Simulation summary

Li3WF6 in Fm-3m
functional: PET-MAD-S 1.6 (machine-learned potential)
min. optical phonon freq. at Γ (imag. as negative): -240.2 cm-1

MnFe₄Co₂ intermetallic in Fmm2
functional: MACE-MPA-0 (machine-learned potential)
min. optical phonon freq. at Γ (imag. as negative): 52.04 cm-1

Ru₃Rh intermetallic in Pm3̄m
functional: PBE+D3(BJ)
min. optical phonon freq. at Γ (imag. as negative): 130.7 cm-1

BaLi2Se2 in I4/mmm
functional: PET-OMat-S (machine-learned potential)
min. optical phonon freq. at Γ (imag. as negative): 61.29 cm-1

lead titanium tin oxide (PbTi₂SnO₆) in P4/mmm, at 3 gigapascals
functional: SevenNet-l3i5 (machine-learned potential)
min. optical phonon freq. at Γ (imag. as negative): -178.1 cm-1

defect chalcopyrite zinc aluminum selenide, ε_[001] = -3%, uniaxial
functional: PBE
min. optical phonon freq. at Γ (imag. as negative): 80.56 cm-1

TaWCo in P3m1
functional: EAM (force field)
min. optical phonon freq. at Γ (imag. as negative): 41.57 cm-1

ordered GaSe₀.₅S₀.₅ in P6̄m2, under biaxial strain of -1.5% in the (0001) plane, other dimensions fixed
functional: PET-OMat-S+D3(BJ) (machine-learned potential)
min. optical phonon freq. at Γ (imag. as negative): 22.53 cm-1

Ga2AlNAs2 in Imm2
functional: PET-OMat-S (machine-learned potential)
min. optical phonon freq. at Γ (imag. as negative): 70.22 cm-1

potassium lanthanum hafnium oxide (KLaHf₂O₆) in I4̄2m
functional: MACE-MPA-0+D3(BJ) (machine-learned potential)
min. optical phonon freq. at Γ (imag. as negative): -94.12 cm-1

ordered GaTe₀.₅Se₀.₅ in P3̄m1, ε_[0001] = -3.6%, uniaxial
functional: PBE+D3(BJ)
min. optical phonon freq. at Γ (imag. as negative): 25.55 cm-1

manganese platinum telluride (MnPtTe₂) in P3̄m1
functional: PET-OMat-S (machine-learned potential)
min. optical phonon freq. at Γ (imag. as negative): 55.85 cm-1

NbRuRhCo in Pmmm
functional: PET-OMat-S (machine-learned potential)
min. optical phonon freq. at Γ (imag. as negative): 147.1 cm-1

Ta₂Ru₂NiCo₃ intermetallic in C2/m
functional: MACE-MPA-0 (machine-learned potential)
min. optical phonon freq. at Γ (imag. as negative): 47.93 cm-1

mercury lithium telluride (HgLiTe) in Pnma
functional: PET-OMat-S (machine-learned potential)
min. optical phonon freq. at Γ (imag. as negative): 21.27 cm-1

hcp Fe in P63/mmc
functional: PBE
remark: doubtful
min. optical phonon freq. at Γ (imag. as negative): 234.9 cm-1

cesium rubidium iodide (Cs₅RbI₆) in P3̄m1
functional: SevenNet-0 (machine-learned potential)
min. optical phonon freq. at Γ (imag. as negative): 16.45 cm-1

PbSnP2 in R3m
functional: PBE+D3(BJ)
min. optical phonon freq. at Γ (imag. as negative): 35.13 cm-1

CdZnTe2 in P-4m2
functional: MACE-MPA-0 (machine-learned potential)
min. optical phonon freq. at Γ (imag. as negative): 40.02 cm-1

In2SeS in R3m, +1.5% uniaxial strain along [0001]
functional: LDA
min. optical phonon freq. at Γ (imag. as negative): 42.34 cm-1

TaWCo₆ intermetallic in P6̄m2
functional: PET-OMat-S (machine-learned potential)
min. optical phonon freq. at Γ (imag. as negative): 98.66 cm-1

Ge2BiSb3Se8 in C222
functional: PET-MAD-S 1.6 (machine-learned potential)
min. optical phonon freq. at Γ (imag. as negative): -144.6 cm-1

ZnTe (zinc telluride), (001) in-plane biaxial strain of +3%
functional: PBEsol
min. optical phonon freq. at Γ (imag. as negative): 176.4 cm-1

Cs2AuCuO2 in C2/m
functional: MACE-MPA-0 (machine-learned potential)
min. optical phonon freq. at Γ (imag. as negative): 37.38 cm-1